HSE06 hybrid DFT predicts that W substituting for Hf in HfO2 in P42/nmc (12.5% W) has a lattice constant a of 3.570 Å, a lattice constant c of 5.114 Å, a mean distance from the doped site to its 4 nearest neighbours of 2.006 Å and a change in volume per atom of -1.727 %. r2SCAN meta-GGA predicts that Bi substituting for S (site 1 of 2) in Cd2SSe in I212121 (1 in 8) has a lattice constant a of 6.020 Å, a lattice constant b of 5.989 Å, a lattice constant c of 24.59 Å, a mean distance from the doped site to its 4 nearest neighbours of 2.825 Å and a change in volume per atom of 2.438 %. r2SCAN meta-GGA predicts that the point defect Mg_Ti in ordered Hf₀.₇₅Ti₀.₂₅C in C2/m (sublattice concentration 1/6) has a lattice constant a of 5.622 Å, a lattice constant b of 3.245 Å, a lattice constant c of 21.14 Å, a mean distance from the doped site to its 6 nearest neighbours of 2.328 Å and a change in volume per atom of 0.691 %. r2SCAN meta-GGA gives the point defect Mn_Cd in cinnabar-phase CdTe (sublattice concentration 1/12) a lattice constant a of 4.539 Å, a lattice constant c of 10.46 Å, a mean distance from the doped site to its 4 nearest neighbours of 2.783 Å and a change in volume per atom of -0.875 %. HSE06 hybrid DFT gives the point defect H_O (site 4 of 5) in X1-La₂SiO₅ (sublattice concentration 1/40) a lattice constant a of 9.325 Å, a lattice constant b of 7.564 Å, a lattice constant c of 7.008 Å, a mean distance from the doped site to its nearest neighbour of 1.526 Å and a change in volume per atom of -0.559 %. r2SCAN meta-GGA predicts that the point defect Ti_Hf in MgHfZrPd in P4mm (sublattice concentration 1/8) has a lattice constant a of 3.257 Å, a lattice constant c of 7.448 Å, a mean distance from the doped site to its 13 nearest neighbours of 3.027 Å and a change in volume per atom of -0.816 %. r2SCAN meta-GGA gives the point defect Ge_N in CdCN₂ in R3̄m (doped with 12.5% germanium) a lattice constant a of 3.776 Å, a lattice constant c of 14.90 Å, a mean distance from the doped site to its nearest neighbour of 1.836 Å and a change in volume per atom of 16.06 %. r²SCAN+D3(BJ) predicts that As substituting for Te (site 1 of 2) in In4Te2SeS in R3m (1 in 8) has a lattice constant a of 4.148 Å, a lattice constant c of 50.07 Å, a mean distance from the doped site to its 3 nearest neighbours of 2.588 Å and a change in volume per atom of -1.929 %. r2SCAN meta-GGA gives the point defect Ge_Al (site 2 of 5) in La₂AgAl₇ in P4̄m2 (sublattice concentration 1/28) a lattice constant a of 4.387 Å, a lattice constant c of 11.00 Å, a mean distance from the doped site to its 4 nearest neighbours of 2.633 Å and a change in volume per atom of 0.159 %. r2SCAN meta-GGA gives Zr₆In₂N in Fm3̄m a lattice constant a of 9.007 Å. r2SCAN meta-GGA predicts that Ca3Pt2Rh2Ge4 in C2/m has a lattice constant a of 5.912 Å, a lattice constant b of 24.81 Å and a lattice constant c of 4.174 Å. r²SCAN+D3(BJ) gives ordered BiOBr₀.₅I₀.₅ in P4mm a lattice constant a of 3.953 Å, a lattice constant c of 8.770 Å, a density of 7.959 g/cm³, a mean distance to the nearest neighbour of 2.644 Å and a mean spacing of the layers of 8.770 Å. r2SCAN meta-GGA gives the point defect Fe_Ni (site 2 of 3) in CaHf₂Ni₉ in C2/m (sublattice concentration 1/27) a lattice constant a of 8.412 Å, a lattice constant b of 4.858 Å, a lattice constant c of 8.303 Å, a mean distance from the doped site to its 6 nearest neighbours of 2.465 Å and a change in volume per atom of 0.459 %. DFT (PBEsol) gives the point defect Sr_K (site 2 of 2) in K₂NaNbO₄ in I4̄ (sublattice concentration 1/10) a lattice constant a of 5.588 Å, a lattice constant c of 9.851 Å, a mean distance from the doped site to its 4 nearest neighbours of 2.427 Å and a change in volume per atom of 1.535 %. r2SCAN meta-GGA predicts that Hg substituting for Cd in RbCdZrF7 in Cmcm (1 in 4) has a lattice constant a of 6.841 Å, a lattice constant b of 11.11 Å, a lattice constant c of 8.577 Å, a mean distance from the doped site to its 7 nearest neighbours of 2.320 Å and a change in volume per atom of 1.060 %. r2SCAN meta-GGA gives zincblende CoN a lattice constant a of 4.220 Å, a density of 6.447 g/cm³, a mean distance to the nearest neighbour of 1.827 Å and a mean distance from Co to its 4 nearest neighbours of 1.827 Å. As measured, it has a = 4.297 Å (zincblende). r2SCAN meta-GGA gives V₃Se₄ in P6₃/m a lattice constant a of 9.576 Å, a lattice constant c of 3.357 Å, a density of 5.839 g/cm³, a mean distance to the nearest neighbour of 2.469 Å and a shortest distance between two atoms of 2.448 Å. DFT (PBEsol) gives a film, in (112̄0) orientation, of Pd₂AsTe (approximately 8 Å thick) a lattice constant a of 5.610 Å, a lattice constant b of 6.872 Å, a mean distance to the nearest neighbour of 2.540 Å and a height between the outermost atoms of 6.444 Å. rVV10 predicts that WMo2VSe8 in Pmm2 has a lattice constant a of 3.358 Å, a lattice constant b of 12.98 Å and a lattice constant c of 5.828 Å. r2SCAN meta-GGA predicts that the point defect S_P in Ti₄CP₂N in P3̄m1 (sublattice concentration 1/8) has a lattice constant a of 3.177 Å, a lattice constant c of 11.30 Å, a mean distance from the doped site to its 6 nearest neighbours of 2.502 Å and a change in volume per atom of -0.142 %. DFT (PBEsol) predicts that Mg₁₄CrGa in P6̄m2 has a lattice constant a of 6.262 Å and a lattice constant c of 9.988 Å. r2SCAN meta-GGA predicts that LaRh₄In₆ in I4̄2m has a lattice constant a of 6.926 Å, a lattice constant c of 9.941 Å, a density of 8.632 g/cm³, a mean distance to the nearest neighbour of 2.693 Å and a shortest distance between two atoms of 2.633 Å. DFT (PBEsol) predicts that the point defect Be_Ni in NiAl₂O₄ in I4₁/amd (sublattice concentration 1/4) has a lattice constant a of 5.627 Å, a lattice constant c of 8.034 Å, a mean distance from the doped site to its 4 nearest neighbours of 1.761 Å and a change in volume per atom of -3.136 %. r2SCAN meta-GGA predicts that GeSi11 in P31m has a lattice constant a of 6.658 Å and a lattice constant c of 6.359 Å. HSE06 hybrid DFT gives Hf substituting for Y in Y3ScO6 in R-3 (1 in 12) a lattice constant a of 9.363 Å, a lattice constant c of 11.00 Å, a mean distance from the doped site to its 6 nearest neighbours of 2.117 Å and a change in volume per atom of -0.818 %. r2SCAN meta-GGA predicts that the point defect Sn_P in In₄N₂PAs in Pmm2 (sublattice concentration 1/4) has a lattice constant a of 3.946 Å, a lattice constant b of 7.541 Å, a lattice constant c of 5.688 Å, a mean distance from the doped site to its 4 nearest neighbours of 2.759 Å and a change in volume per atom of 1.922 %. r2SCAN meta-GGA predicts that ordered Sr₀.₅Ca₀.₅CuP in P3̄m1 has a lattice constant a of 4.058 Å, a lattice constant c of 8.191 Å, a density of 4.502 g/cm³, a mean distance to the nearest neighbour of 2.597 Å and a mean distance from Ca to its 12 nearest neighbours of 3.043 Å. HSE06 hybrid DFT gives Cu₂CdGeS₂Se₂ in Fmm2 a lattice constant a of 7.966 Å, a lattice constant b of 8.029 Å, a lattice constant c of 10.88 Å, a density of 5.101 g/cm³, a mean distance to the nearest neighbour of 2.342 Å and a mean distance from Cu to its 4 nearest neighbours of 2.388 Å. r2SCAN meta-GGA predicts that HfZr₂O in Pnna has a lattice constant a of 5.653 Å, a lattice constant b of 5.165 Å and a lattice constant c of 9.752 Å. r2SCAN meta-GGA predicts that Ga₂Al₄N₃As₃ in P3m1 has a lattice constant a of 3.561 Å and a lattice constant c of 17.71 Å. r2SCAN meta-GGA predicts that Rb₂NaP in P6₃/mmc has a lattice constant a of 5.301 Å, a lattice constant c of 11.14 Å, a density of 2.755 g/cm³, a mean distance to the nearest neighbour of 3.307 Å and a shortest distance between two atoms of 3.061 Å. r2SCAN meta-GGA gives K₂BaCr₂O₈ in R3̄m a lattice constant a of 5.707 Å and a lattice constant c of 21.56 Å.